DFT results

At the HSE06 hybrid DFT level, the H-decorated V_Ga near the As-terminated interface of Al2O3 on In0.5Ga0.5As(001) (5.4 Å deep in In0.5Ga0.5As, interface 1, top As-terminated In0.5Ga0.5As(001)/Al2O3 interface) (remark: one site in one model; a metastable level; this method missed its lab check) shows an E(-1/-2) − EV, with EV of In0.5Ga0.5As of 0.24 eV.